Calculated properties

With DFT (PBEsol), we obtain for ordered Mg0.25Cd0.25Zn0.5Se (space group I-42m, no. 121) a bulk modulus K of 57 GPa.
Calculations on XeC2O4F2 (space group C2/m) (at 1 GPa) with RS-DDH yield a calculated direct gap E_g,dir of 7.101 eV.